{"formula": "Al at the Σ5 symmetric tilt grain boundary on the (210) plane with [001] tilt axis in fcc Cu", "case": "Γ = 1/0.86 atoms/nm²", "xc": "DFT (PBEsol)", "remark": "the same calculation in r2SCAN missed its lab check", "ΔE_seg for the most stable segregation site, bulk Cu substitutional reference (negative = attractive) [eV]": -0.20}